First-principles data

DFT (r2SCAN) predicts that a neutral O vacancy (site 3 of 3) in KH3Cu2P2O8F2 (C2/m) (36-atom cell) has a total spin magnetic moment of the cell of 4 μB and a maximum local spin moment of 0.752 μB.